Calculated properties

The (110) surface of Pt4Pd5Zn4 (space group I4/m) (13.7 Å film) was studied in r2SCAN, where its avg. NN distance r$_{NN}$ equals 2.592 angstrom, its distance between the top and bottom atomic planes of the slab equals 12.78 angstrom and its shortest interatomic contact equals 2.491 angstrom. An ultrathin sheet of CaThI$_{6}$ (space group C2/m, monoclinic) (1 layer) was studied in r2SCAN+D3(BJ), where its avg. NN distance r$_{NN}$ equals 3.076 angstrom, its vertical height h between the lowest and highest atoms equals 4.328 angstrom, its unit cell dimension a equals 8.907 angstrom and its unit-cell edge length b equals 12.36 angstrom. Within r2SCAN, the (10-10) surface of Pd$_{2}$AgSn$_{2}$ (space group P-3m1, trigonal) (3.9 Å film) is found to have an avg. NN distance r$_{NN}$ of 2.621 angstrom, a distance between the top and bottom atomic planes of the slab of 2.607 angstrom and a shortest interatomic contact of 2.592 angstrom. The (1 0 1) surface of CaPd$_{4}$Sn$_{2}$ (space group I4/mcm, tetragonal) (14.5 Å film) was studied in r2SCAN, where its avg. NN distance r$_{NN}$ equals 2.703 angstrom, its distance between the top and bottom atomic planes of the slab equals 13.95 angstrom and its shortest interatomic contact equals 2.619 angstrom. Within r2SCAN, the (11-20) surface of LaPdAuIn (space group R3m) (7.1 Å film) is found to have an avg. NN distance r$_{NN}$ of 2.846 angstrom, a distance between the top and bottom atomic planes of the slab of 5.079 angstrom and a shortest interatomic contact of 2.759 angstrom. An ultrathin sheet of hafnium ditelluride (HfTe$_{2}$) (space group R-3m, rhombohedral) (3 layers) was studied in r2SCAN+D3(BJ), where its avg. NN distance r$_{NN}$ equals 2.880 angstrom, its vertical height h between the lowest and highest atoms equals 17.42 angstrom and its avg. interlayer spacing equals 6.961 angstrom. The (010) surface of CdSnZnO3 (space group P21/m) (4.4 Å film) was studied in HSE06, where its avg. NN distance r$_{NN}$ equals 1.987 angstrom, its distance between the top and bottom atomic planes of the slab equals 2.535 angstrom and its shortest interatomic contact equals 1.917 angstrom. Within PBEsol, a (11-20) film of Ba3Au (about 14 Å thick, with Ag for the outermost Au) is found to have an avg. NN distance r$_{NN}$ of 3.464 angstrom, a vertical height h between the lowest and highest atoms of 12.03 angstrom and a substituent–host nearest-neighbor distance in the film of 3.267 angstrom. The (10-11) surface of NaMnCl3 (space group R-3) (10.8 Å film) was studied in HSE06, where its avg. NN distance r$_{NN}$ equals 2.513 angstrom, its distance between the top and bottom atomic planes of the slab equals 10.52 angstrom and its shortest interatomic contact equals 2.352 angstrom. The (0 1 0) surface of NaPSe$_{3}$ (space group C2/m, monoclinic) (7.7 Å film) was studied in HSE06, where its avg. NN distance r$_{NN}$ equals 2.318 angstrom, its distance between the top and bottom atomic planes of the slab equals 7.343 angstrom and its shortest interatomic contact equals 2.111 angstrom. Within r2SCAN, the (0 1 0) surface of Sr$_{3}$In$_{4}$Ga$_{2}$ (space group C2/m, monoclinic) (7.3 Å film) is found to have an avg. NN distance r$_{NN}$ of 2.980 angstrom, a distance between the top and bottom atomic planes of the slab of 5.079 angstrom and a shortest interatomic contact of 2.728 angstrom. Within r2SCAN, the (1 0 0) surface of Ag$_{3}$Zn$_{4}$Al$_{4}$ (space group P-1, triclinic) (4.7 Å film) is found to have an avg. NN distance r$_{NN}$ of 2.547 angstrom, a distance between the top and bottom atomic planes of the slab of 3.732 angstrom and a shortest interatomic contact of 2.521 angstrom. The (1 1 0) surface of WPd$_{3}$Cu$_{2}$ (space group P4/mmm, tetragonal) (7.8 Å film) was studied in r2SCAN, where its avg. NN distance r$_{NN}$ equals 2.591 angstrom, its distance between the top and bottom atomic planes of the slab equals 6.045 angstrom and its shortest interatomic contact equals 2.552 angstrom. The (100) surface of Ca6AuAg (space group I4/mmm) (13.0 Å film) was studied in r2SCAN, where its avg. NN distance r$_{NN}$ equals 3.238 angstrom, its distance between the top and bottom atomic planes of the slab equals 10.63 angstrom and its shortest interatomic contact equals 2.951 angstrom. The (1 0 0) surface of In$_{3}$NSb$_{2}$ (space group I-4m2, tetragonal) (4.2 Å film) was studied in r2SCAN, where its avg. NN distance r$_{NN}$ equals 2.446 angstrom, its distance between the top and bottom atomic planes of the slab equals 4.310 angstrom and its shortest interatomic contact equals 2.053 angstrom. Within r2SCAN, the (0 1 0) surface of Ta$_{2}$Ni$_{2}$GeSi (space group Pmc2$_{1}$, orthorhombic) (21.2 Å film) is found to have an avg. NN distance r$_{NN}$ of 2.411 angstrom, a distance between the top and bottom atomic planes of the slab of 20.07 angstrom and a shortest interatomic contact of 2.270 angstrom. The (0 1 0) surface of lead(II) sulfide (PbS) (space group P2$_{1}$/m, monoclinic) (6.0 Å film) was studied in PBEsol, where its avg. NN distance r$_{NN}$ equals 2.642 angstrom, its distance between the top and bottom atomic planes of the slab equals 4.531 angstrom and its shortest interatomic contact equals 2.543 angstrom. Within PBEsol, a film with its surfaces parallel to the (100) planes of SrTiN$_{2}$ (about 10 Å thick, with Hf for the outermost Ti) is found to have an avg. NN distance r$_{NN}$ of 2.074 angstrom, a vertical height h between the lowest and highest atoms of 8.014 angstrom and a substituent–host nearest-neighbor distance in the film of 1.946 angstrom. Within r2SCAN, the (1 1 0) surface of niobium diphosphide (NbP$_{2}$) (space group C2/m, monoclinic) (12.0 Å film) is found to have an avg. NN distance r$_{NN}$ of 2.428 angstrom, a distance between the top and bottom atomic planes of the slab of 11.18 angstrom and a shortest interatomic contact of 2.172 angstrom. The (001) surface of Ti2Sn (space group Pnma) (17.1 Å film) was studied in r2SCAN, where its avg. NN distance r$_{NN}$ equals 2.818 angstrom, its distance between the top and bottom atomic planes of the slab equals 15.92 angstrom and its shortest interatomic contact equals 2.731 angstrom. Within r2SCAN, InZr$_{5}$N$_{4}$ (space group C2/m, monoclinic) (remark: doubtful) is found to have an avg. NN distance r$_{NN}$ of 2.279 angstrom and a unit cell dimension a of 13.99 angstrom. The (1 0 0) surface of SrGaN (space group P4/nmm, tetragonal) (5.7 Å film) was studied in r2SCAN, where its avg. NN distance r$_{NN}$ equals 2.045 angstrom, its distance between the top and bottom atomic planes of the slab equals 4.237 angstrom and its shortest interatomic contact equals 1.796 angstrom. Within r2SCAN, the (1 0 1) surface of TaW$_{4}$Mo$_{5}$ (space group P4/mmm, tetragonal) (12.4 Å film) is found to have an avg. NN distance r$_{NN}$ of 2.650 angstrom, a distance between the top and bottom atomic planes of the slab of 11.50 angstrom and a shortest interatomic contact of 2.558 angstrom. Within HSE06, the (1 1 0) surface of Na$_{3}$BrI$_{2}$ (space group I4/mmm, tetragonal) (9.4 Å film) is found to have an avg. NN distance r$_{NN}$ of 3.035 angstrom, a distance between the top and bottom atomic planes of the slab of 6.665 angstrom and a shortest interatomic contact of 2.919 angstrom. The (1 1 0) surface of SrCaAuAg (space group F-43m, cubic) (5.2 Å film) was studied in PBEsol, where its avg. NN distance r$_{NN}$ equals 2.953 angstrom, its distance between the top and bottom atomic planes of the slab equals 3.458 angstrom and its shortest interatomic contact equals 2.903 angstrom. The (1 0 0) surface of Pb$_{4}$SnS$_{5}$ (space group C2/m, monoclinic) (12.0 Å film) was studied in HSE06, where its avg. NN distance r$_{NN}$ equals 2.714 angstrom, its distance between the top and bottom atomic planes of the slab equals 10.87 angstrom and its shortest interatomic contact equals 2.552 angstrom. Within r2SCAN, the (1 0 0) surface of lead dioxide (PbO$_{2}$) (space group Pnma, orthorhombic) (4.1 Å film) is found to have an avg. NN distance r$_{NN}$ of 2.205 angstrom, a distance between the top and bottom atomic planes of the slab of 2.131 angstrom and a shortest interatomic contact of 2.205 angstrom. The (11-20) surface of Ba$_{4}$Rh$_{2}$AuZn (space group P-6m2, hexagonal) (9.0 Å film) was studied in r2SCAN, where its avg. NN distance r$_{NN}$ equals 2.803 angstrom, its distance between the top and bottom atomic planes of the slab equals 7.138 angstrom and its shortest interatomic contact equals 2.429 angstrom. Within PBEsol, a film with its surfaces parallel to the (11-20) planes of SrRh$_{2}$Zn (about 11 Å thick (on the ordered crystal's own axes), with Co for the outermost Rh) is found to have an avg. NN distance r$_{NN}$ of 2.511 angstrom, a vertical height h between the lowest and highest atoms of 8.737 angstrom and a substituent–host nearest-neighbor distance in the film of 2.373 angstrom. The (0 1 0) surface of TiAu$_{9}$ (space group C2/m, monoclinic) (6.0 Å film) was studied in r2SCAN, where its avg. NN distance r$_{NN}$ equals 2.804 angstrom, its distance between the top and bottom atomic planes of the slab equals 4.279 angstrom and its shortest interatomic contact equals 2.709 angstrom. Within r2SCAN, the (11-20) surface of BaMnPtO6 (space group P312) (10.2 Å film) is found to have an avg. NN distance r$_{NN}$ of 1.907 angstrom, a distance between the top and bottom atomic planes of the slab of 10.04 angstrom and a shortest interatomic contact of 1.596 angstrom. The (0 1 0) surface of monoclinic double perovskite Sr$_{2}$InNbO$_{6}$ (5.8 Å film) was studied in HSE06, where its avg. NN distance r$_{NN}$ equals 2.020 angstrom, its distance between the top and bottom atomic planes of the slab equals 4.840 angstrom and its shortest interatomic contact equals 1.823 angstrom.